a-InZnO (In:Zn = 2:1), O atom (bonded to 2 In and 1 Zn; 2.61 Å from the defect) at interstitial H (charge -1; as H on metal; nearest metals Zn at 1.7 Å, In at 2.0 Å, Zn at 2.5 Å, In at 3.1 Å and In at 3.3 Å) / r2SCAN (remark: not checked against measurements; a learned potential made the glass; usually not the lowest form at this charge; includes a lasting rearrangement of the glass; without the cell's charged background, about 0.2 eV higher per unit of positive charge; with the core hole its sign may differ) / initial-state O 1s binding-energy shift (relative to its element's mean in the defect-free film) -0.28 eV / initial-state O 1s binding-energy shift (relative to the same atom without the defect) -0.17 eV
a-InZnO (In:Zn = 1:2), O atom (neighbours Zn at 1.93 Å (which has 3 O), Zn at 2.01 Å (4 O), In at 2.18 Å (6 O), In at 2.20 Å (5 O); 2.59 Å from the defect) at an O vacancy (charge +2; the missing O was bonded to 3 In and 1 Zn; nearest metals In at 2.2 Å, Zn at 2.2 Å, In at 2.5 Å, In at 2.5 Å and Zn at 3.2 Å) / r2SCAN (remark: not checked against measurements; a learned potential made the glass; includes a lasting rearrangement of the glass; without the cell's charged background, about 0.2 eV higher per unit of positive charge; with the core hole its sign may differ) / initial-state O 1s binding-energy shift (relative to its element's mean in the defect-free film) 0.29 eV / initial-state O 1s binding-energy shift (relative to the same atom without the defect) 0.58 eV